{"compound": "magnesia", "system": "Ga substituting for Mg, charge 0, spin 1/2, about Oh symmetry, nucleus: Mg with 6 O at 2.10 to 2.11 Å, 5.16 Å from the atom with the most spin, mean of 24 alike", "method": "PBEsol on HSE06 geometries", "remark": "this charge is never the stable one", "²⁵Mg nuclear quadrupole coupling constant [MHz]": 0.17, "Voronoi atomic spin population ρ [electrons]": 0.001}
{"compound": "gallium(III) nitride", "system": "defect pair of Mg substituting for Ga and Mn substituting for Ga, charge 0, spin 3/2, about Cs symmetry, nucleus: Mg with 4 N at 2.02 to 2.12 Å, part of the defect, 3.18 Å from the atom with the most spin", "method": "HSE06", "²⁵Mg nuclear quadrupole coupling constant [MHz]": 7.10, "asymmetry parameter of the electric-field-gradient (EFG) tensor": 0.45, "Voronoi atomic spin population ρ [electrons]": 0.003, "s-projected spin magnetization within the atom's PAW sphere [electrons]": 0.001, "l = 1 component of the spin population in the atom's PAW sphere [electrons]": 0.001}
{"compound": "indium gallium zinc oxide", "space_group": "P2/m", "system": "defect pair of Li substituting for Zn and Mg substituting for Zn, Ga and Zn ordered in rows, charge +1, spin 1, about Cs symmetry, nucleus: Mg with 5 O at 1.97 to 2.17 Å, part of the defect, 4.11 Å from the atom with the most spin", "method": "r2SCAN on HSE06 geometries", "²⁵Mg nuclear quadrupole coupling constant [MHz]": -2.09, "Voronoi atomic spin population ρ [electrons]": 0.000}
{"compound": "bixbyite In2O3", "space_group": "Ia-3", "system": "Mg on In's site next to interstitial F, charge -1, spin 1/2, on the In site with 6 O at a mean 2.18 Å, about C1 symmetry, nucleus: Mg with 6 O at 2.01 to 2.20 Å, part of the defect, 2.01 Å from the atom with the most spin", "method": "HSE06", "remark": "a lower, rearranged state exists", "²⁵Mg nuclear quadrupole coupling constant [MHz]": -7.81, "asymmetry parameter of the electric-field-gradient (EFG) tensor": 0.71, "Voronoi atomic spin population ρ [electrons]": -0.004, "s-projected spin magnetization within the atom's PAW sphere [electrons]": -0.001, "l = 1 component of the spin population in the atom's PAW sphere [electrons]": -0.002}
{"compound": "4H-carborundum", "space_group": "P6_3mc", "system": "defect pair of B substituting for C and Mg substituting for Si, 4H polytype, charge -2, spin 1/2, on the quasi-cubic site of C and the quasi-cubic site of Si, about C3v symmetry, nucleus: Mg with 3 C at 2.07 Å and 1 B at 2.21 Å, part of the defect, 2.21 Å from the atom with the most spin", "method": "PBEsol on HSE06 geometries", "²⁵Mg nuclear quadrupole coupling constant [MHz]": 14.8, "Voronoi atomic spin population ρ [electrons]": 0.100}
{"compound": "hafnium zirconate", "space_group": "Pc", "system": "defect pair of Mg substituting for Hf and Ta substituting for Hf, polar orthorhombic phase, Hf and Zr in alternate (001) planes, charge 0, spin 1/2, about C1 symmetry, nucleus: Mg with 6 O at 2.08 to 2.29 Å, part of the defect, 2.1 Å from the atom with the most spin", "method": "DD-PBE0 on HSE06 geometries", "²⁵Mg nuclear quadrupole coupling constant [MHz]": 4.34, "Voronoi atomic spin population ρ [electrons]": -0.004}
{"compound": "C", "space_group": "Fd-3m", "system": "Mg on C's site next to S on C's site, charge +1, spin 1/2, about C3v symmetry, nucleus: Mg with 9 C at 1.82 to 2.24 Å and 1 S at 2.16 Å, part of the defect, 1.82 Å from the atom with the most spin", "method": "HSE06", "²⁵Mg nuclear quadrupole coupling constant [MHz]": 24.6, "asymmetry parameter of the electric-field-gradient (EFG) tensor": 0.00, "Voronoi atomic spin population ρ [electrons]": 0.055, "s-projected spin magnetization within the atom's PAW sphere [electrons]": 0.033, "l = 1 component of the spin population in the atom's PAW sphere [electrons]": 0.004, "d-orbital spin population in the atom's PAW sphere [electrons]": 0.014}